Si–Si bond rupture in aqueous medium with OH⁻ as the etching species (silicon represented by the cluster Si(OH)3–SiH3), associative pathway, 6 additional explicit waters, etchant concentration 1 mol/L
functional: ωB97M-V/C-PCM//B3LYP-D4
remark: this method missed its lab check
ΔG_RC relative to isolated reactants (T = 25 °C): -22.3 kJ/mol
Gibbs free energy of the first transition state (Si-O bond formation and H transfer) relative to the separated reactants at 25 °C: 30.6 kJ/mol
G(first intermediate, adduct) − G(separated reactants) at 25 °C: 12.8 kJ/mol
Gibbs free energy of TS2 (Si–Si bond cleavage) relative to the separated reactants at 25 °C: 12.3 kJ/mol
ΔG(separated reactants → Int2) at 25 °C, with the bond cleaved and a new substituent on the central atom: -30.1 kJ/mol
Gibbs free energy change at 25 °C from the isolated reactants to the third transition state (transfer of hydrogen): -21.3 kJ/mol

aqueous oxidation of the Si-Si bond of SiF-Si under the dimer of a nine-atom cage cut from Si(100) and capped with H (a cluster model of silicon) by HO2⁻, with 3 extra water molecules treated explicitly, 1 mol L⁻¹ etchant, oxidation via a multistep mechanism
functional: PBE0-D3(BJ)/SMD//B3LYP-D4
remark: this method missed its lab check
ΔG_RC relative to isolated reactants (T = 25 °C): 23.6 kJ/mol
ΔG of TS1 for Si-O bond formation at 25 °C with respect to the separate reactants: 32.8 kJ/mol
G_rel of the intermediate (adduct, 25 °C, separated reactants as reference): -16.4 kJ/mol
Gibbs free energy of TS2 (Si–O bond formation, Si–Si and O–O bond cleavage) relative to the separated reactants at 25 °C: -10.0 kJ/mol
Gibbs free energy of the product complex relative to the separated reactants at 25 °C: -507.2 kJ/mol

Ge(SiH3)2(OH)-SiH3 + CH3C(O)OOH reaction in water (Ge-Si bond oxidation, cluster model of SiGe), with 3 extra water molecules treated explicitly, 1 mol L⁻¹ etchant, oxidation via a multistep mechanism
functional: r2SCAN-D4/SMD//B3LYP-D4
remark: this method missed its lab check
ΔG_RC relative to isolated reactants (T = 25 °C): 14.9 kJ/mol
G(intermediate) − G(separated reactants) with the bond still intact at 25 °C: 42.2 kJ/mol
Gibbs energy of the second transition state relative to the separated reactants (Ge-O forms, Ge-Si breaks and O-O breaks, 25 °C): 34.4 kJ/mol
Gibbs free energy of the product complex relative to the separated reactants at 25 °C: -414.3 kJ/mol

Si-H bond cleavage in Si(GeH3)2(SiH3)-H (SiGe cluster model) by aqueous HF, associative pathway, 3 additional explicit waters, etchant concentration 1 mol/L
functional: LC-ωPBE-D3(BJ)/SMD//B3LYP-D4
remark: this method missed its lab check
ΔG_RC relative to isolated reactants (T = 25 °C): 24.7 kJ/mol
G_rel of the intermediate (adduct, 25 °C, separated reactants as reference): 91.2 kJ/mol
Gibbs free energy ΔG at 25 °C of the second transition state, in which the Si–H bond breaks and hydrogen is transferred, referenced to infinitely separated reactants: 92.2 kJ/mol
Gibbs free energy of the product complex relative to the separated reactants at 25 °C: -21.3 kJ/mol